Simulation summary

Q: What does DFT-r2SCAN give for Sn$_{6}$SiS$_{4}$O$_{4}$ (space group F$\bar{4}$3m) (remark: doubtful: it includes the strain energy of another functional's geometry)?
A: The mixing energy relative to Sn$_{6}$SiO$_{8}$ and Sn$_{6}$SiS$_{8}$ in the F$\bar{4}$3m structure is 94.77 meV/atom.